At the r2SCAN+rVV10 level, the reaction Al(iBu)3 → C12H26Al* + H* (by C-H scission; Al(iBu)3 = triisobutylaluminium) on Ru (0001), bare (1.57 nm² periodic slab model) shows a Bader charge of the reacting Ru atom at the transition state of 0.07 e, a Bader charge of the reacting C atom at the transition state of -0.08 e and a Bader charge of the reacting H atom at the transition state of -0.05 e.